First-principles data

Formula & Space group & System & Functional & Remark & Result \\
\hline
La₃ZnTiS₇ & P6₃ & gap: HSE06, wavelength: 589, thickness: 30 & r2SCAN with independent particles and HSE06's gap, where absorption reaches 1 per μm & - & optical absorption edge taken at α = 1 μm⁻¹ 1.79 eV \\
CuZnO$_{2}$ & P4$_{2}$/mmc & - & r2SCAN+U & - & volume per atom 11.3 A^3/atom \\
Mg$_{3}$Nb$_{6}$O$_{11}$ & P$\bar{3}$m1 & - & the Bethe-Salpeter equation for an X-ray absorption spectrum (on r2SCAN's bands) & at one of O's 3 sites & X-ray absorption cross section at the first maximum of the oxygen K edge from the Bethe–Salpeter equation 0.68 Mb \\
VCoSi & F$\bar{4}$3m & temperature: 300, bands: hse06, carriers: holes, doping: 19 & AMSET without the carriers' screening of phonons (r2SCAN's bands fitted to HSE06's, with spin-orbit coupling) & - & AMSET hole drift mobility at room temperature 100 cm²/(V s); AMSET hole mobility along the second-best axis at room temperature 100 cm²/(V s); fraction of hole scattering due to polar phonons in the pure crystal at room temperature 84 %; polar optical phonon scattering rate of holes in the pure crystal at room temperature 11.5 per ps; μ$_{p}$ from AMSET at room temperature and 10¹⁹ holes/cm³ 69 cm²/(V s); σ (p = 10¹⁹ cm⁻³, 300 K, AMSET) 111 S/cm \\
MnCoSi$_{4}$ & I4$_{1}$/acd & (101) surface, treated as non-magnetic & r²SCAN & may be polar & γ$_{surf}$ 2.07 J/m² \\
ordered Ga$_{0.5}$Al$_{0.5}$Sb & I$\bar{4}$2d & - & r²SCAN & - & total magnetic moment per atom 0.00 μB per atom \\
CaSb$_{2}$Te$_{4}$ & R$\bar{3}$m & - & r2SCAN+rVV10 & - & total magnetic moment per atom 0.00 μB per atom \\
Fe$_{2}$CoAs$_{2}$P$_{4}$ & P2$_{1}$/c & - & r²SCAN & - & enthalpy of formation -0.36 eV per atom \\